Calculated properties

Within r2SCAN with HSE06 band edges, the S self-interstitial (S(i)) in hexagonal Ga2S3 is found to have a ZPL energy for electron capture by the +1 charge state of 2.21 eV, a lattice relaxation energy for electron capture by the +1 charge state of 0.33 eV, an avg. phonon energy (e⁻ capture at q = +1) of 38 meV, a classical barrier height E_b for radiationless electron capture at defect charge +1 of 2.65 eV, an E_em (radiative e⁻ capture, initial charge +1) of 1.88 eV and an emission bandwidth at 300 K for electron capture by a center of charge +1 of 0.33 eV.